harmonic transition-state theory on rev-vdW-DF2 gives the dissociation of adsorbed RhCl(PF₃)₂ to adsorbed RhCl(PF₃) and PF₃ on the Rh(211) surface with CO preadsorbed at a coverage of 7.3 nm⁻² (periodic surface cell of 1.78 square nanometres) (remark: this method missed its lab check on clean surfaces' barriers; may be too fast, as any rise to the separated fragments isn't counted) a log₁₀ of the reaction probability per gas-surface collision at 300 °C, without blocking by the layer of 0.0.
HSE06 ΔSCF on r²SCAN+rVV10 geometries gives an N atom (in C4H12HfN2; bonded to 2 C and Hf) of the adsorbed product of the step O-H* + O-Hf(NMe2)3* → (O)2Hf(NMe2)2* + HNMe2 (earlier: Hf(NMe2)4 binds at O-H and loses NMe2 as HNMe2) on hydroxylated monoclinic HfO₂(001) surface (7.6 bridging OH/nm²) (adsorbate coverage of 0.95 per nm²) (remark: its lab check passed, but had no case like this; the product may have lower forms) a N 1s core-level binding energy (CLBE, from the surface's pre-adsorption vacuum level, aligned to one measured peak) of 402.96 eV.
RPBE ΔSCF on r²SCAN+rVV10 geometries predicts that an O atom (bonded to C, and to Pt of the surface; accepting an H bond from O) of intact adsorbed hexafluoroacetylacetone (enol) on bare Pt(111) (coverage 0.94 per nm²) (remark: its lab check passed, but had no case like this) has an O 1s binding energy (referenced to the Fermi level, calibrated to one measured line) of 530.26 eV.
rev-vdW-DF2 predicts that Al(C2H5)3 adsorbed on Al-terminated γ-TiAl(110) precovered with 3.7 N(CH3)2 per nm² (periodic surface cell of 1.37 square nanometres) (remark: this method missed its lab check on clean surfaces; it may split as it lands) has an E_ads (negative if bound) of -0.63 eV.
DFT-HSE06 predicts that Cr on Ge's site in rutile GeO2 (P42/mnm) (net spin 2 μB at charge 0 and 3 μB at charge -1) (remark: such barriers missed their lab check, and real ones can be far lower) has a classical barrier to electron trapping by the defect in charge state 0, from configuration-coordinate curves of 0.51 eV, a Marcus barrier for conduction-band electron capture by the 0 charge state of 0.53 eV, a classical hole capture barrier at charge -1 from the configuration coordinate diagram of 0.14 eV and a Marcus activation energy for hole capture by the defect in charge state -1 of 0.13 eV.
LAK on r²SCAN geometries predicts that an In atom (bonded to 5 O; 3.56 Å from the defect) at an O vacancy holding two H (charge 0; as two H on metals; the missing O was bonded to 2 In and 2 Zn; nearest metals In at 2.1 Å, Zn at 2.2 Å, Zn at 2.4 Å, In at 2.8 Å and Zn at 3.0 Å) in amorphous oxide of In and Zn in the atomic ratio 1:2 (remark: such values missed their lab check, which had only other elements; a learned potential made the glass; includes a lasting rearrangement of the glass; the sign means little, as η is near 1) has a ¹¹⁵In quadrupole coupling C_Q (eQV_zz/h) of -227 MHz.
DFT-r2SCAN gives an O atom (bonded to 3 In; 2.35 Å from the defect) at interstitial H (charge +1; as a hydroxyl; nearest metals Ga at 2.4 Å, In at 2.7 Å, Ga at 3.0 Å, Zn at 3.1 Å and Ga at 3.4 Å) in amorphous In-Ga-Zn oxide (In:Ga:Zn = 1:4:1) (remark: such values missed their lab check; a learned potential made the glass) a ¹⁷O C_Q of 4.95 MHz and an EFG asymmetry parameter η of 0.28.
RPBE on r²SCAN+rVV10 geometries predicts that a shorted capacitor of tetragonal (P42/nmc) ZrO2 (100) between RuAl(110) electrodes (8 cation planes thick, clamped to the polar phase's lattice, pseudocubic indices, fourfold axis in the plane along the polar phase's long axis, CsCl-type RuAl strained to fit the film, abrupt single-domain model) (remark: the same calculation in HSE06 missed its lab check) has an interfacial E_C − E_F (top and bottom average) of 0.96 eV and a hole barrier height averaged over both interfaces of 3.17 eV.
transition-state theory with Eckart tunneling on PW6B95-D3(BJ)//ωB97X-D3(BJ) predicts that CpNiNO + HI → NiI(NO) + CpH (gas phase) (remark: the same calculation in ωB97M-V missed its lab check on rates; spin-contaminated) has a log10 k at 100 °C (high-pressure limit, k in cm³ molecule⁻¹ s⁻¹) of -22.3, a log10 k at 200 °C (high-pressure limit, k in cm³ molecule⁻¹ s⁻¹) of -20.1, a log10 k at 300 °C (high-pressure limit, k in cm³ molecule⁻¹ s⁻¹) of -18.6 and a log10 k at 400 °C (high-pressure limit, k in cm³ molecule⁻¹ s⁻¹) of -17.6.
r²SCAN+rVV10 predicts that one F atom on free-standing monolayer h-BN with a Stone-Wales defect (the relaxed defect's two sides differ, and one is called the upper) (remark: r2SCAN+rVV10 missed the one such barrier measured; bonds of the sheet break open; the atom heals the defect) has a top-to-bottom penetration barrier from the landing site of 3.49 eV, a penetration barrier from the lower side, relative to the initially adsorbed state of 3.49 eV, a saddle-point energy for passage through the sheet relative to the isolated atom of 0.03 eV, a transition-state energy for crossing the sheet vs. ½ F₂ of 0.87 eV and an energy relative to an adatom on the pristine sheet, at the transition state for passing through of 1.65 eV.
r²SCAN+rVV10+SOC gives Ni on Pt's site beside a vacancy of Se in free-standing monolayer 1T-PtSe2 (remark: such values missed their lab check) a double acceptor level (2-/-) above E_v of 2.06 eV, a double acceptor level (2-/-) below E_c of -0.67 eV and a (-1/-2) charge transition level relative to the vacuum level of -3.69 eV.
DFT-r2SCAN predicts that an O atom (bonded to 1 In, 1 Ga and 1 Zn; to 1 In, 2 Ga and 1 Zn without the defect; 2.69 Å from the defect) at interstitial H (charge +1; as a hydroxyl; nearest metals Ga at 2.5 Å, In at 2.6 Å, In at 2.7 Å, In at 2.8 Å and In at 2.8 Å) in non-crystalline In–Ga–Zn oxide with [In]:[Ga]:[Zn] = 3:2:1 (remark: not checked against measurements; a learned potential made the glass; without the cell's charged background, about 0.2 eV higher per unit of positive charge; with the core hole its sign may differ) has an initial-state contribution to the O 1s binding energy shift from the average over O atoms in the defect-free film of -0.05 eV and an initial-state contribution to the O 1s binding energy shift, referenced to the same atom with no defect present of -0.47 eV.